Simulation summary

crystal; space group; case; method; result; measured
TiVO4; Cmmm; (100) surface, 12.8 Å film; PBEsol; "electronic density of states near the Fermi level (within about 0.2 eV) 0.285 states/eV per atom; spin polarisation near the Fermi level 95.75 %; highest spin magnetic moment among all atomic sites 0.916 μ_B"; -
hexagonal RuIr; No. 187; (11-20)-oriented surface, 8.1 Å film; LDA; electronic density of states near the Fermi level (within about 0.2 eV) 1.531 states/eV per atom; -
hcp rhenium; -; -; LDA; electronic density of states near the Fermi level (within about 0.2 eV) 0.811 states/eV per atom; -
C14 TaCo2; -; (10-10)-oriented surface, 8.1 Å film; PBEsol; electronic density of states near the Fermi level (within about 0.2 eV) 1.408 states/eV per atom; -
Mg2Pb; Fm-3m; -; PBE; electronic density of states near the Fermi level (within about 0.2 eV) 0.110 states/eV per atom; -
orthorhombic PdNiB; No. 31; (100)-oriented surface, 7.7 Å film; PBE; electronic density of states near the Fermi level (within about 0.2 eV) 0.516 states/eV per atom; -
LuY; R-3m; (10-10) surface, 6.0 Å film; PBEsol; electronic density of states near the Fermi level (within about 0.2 eV) 2.392 states/eV per atom; -
rhombohedral RhPt; No. 166; (11-20)-oriented surface, 9.5 Å film; RPBE; electronic density of states near the Fermi level (within about 0.2 eV) 1.798 states/eV per atom; -
tetrataenite (NiFe); -; -; PBEsol; "electronic density of states near the Fermi level (within about 0.2 eV) 0.621 states/eV per atom; ⟨vF⟩ 4.495 10⁵ m/s; spin polarisation near the Fermi level -34.96 %; highest spin magnetic moment among all atomic sites 2.562 μ_B"; Fe0.5Ni0.5 (alloy, Fm-3m): ordered moment 2.54 μB (single crystal, for Fe, 300 K, disordered, neutron scattering)
tetragonal indium; No. 139; -; r2SCAN; "electronic density of states near the Fermi level (within about 0.2 eV) 0.442 states/eV per atom; ⟨vF⟩ 15.28 10⁵ m/s"; -
trigonal WTiN2; No. 164; -; PBEsol; electronic density of states near the Fermi level (within about 0.2 eV) 0.221 states/eV per atom; -
rhombohedral gallium; No. 166; (0001)-oriented surface, 12.3 Å film; r2SCAN; electronic density of states near the Fermi level (within about 0.2 eV) 0.428 states/eV per atom; -
delta′-niobium nitride; No. 194; -; r2SCAN+rVV10; "electronic density of states near the Fermi level (within about 0.2 eV) 0.180 states/eV per atom; ⟨vF⟩ 4.571 10⁵ m/s"; -
silver; -; (001)-oriented slab, about 12 Å thick; PBE; electronic density of states near the Fermi level (within about 0.2 eV) 0.252 states/eV per atom; -
TaTiS2Se2; C2/m; sheet, 1 layer; PBE; electronic density of states near the Fermi level (within about 0.2 eV) 0.451 states/eV per atom; -
bcc tantalum; -; (110)-oriented surface, 9.4 Å film; PBE; electronic density of states near the Fermi level (within about 0.2 eV) 1.326 states/eV per atom; -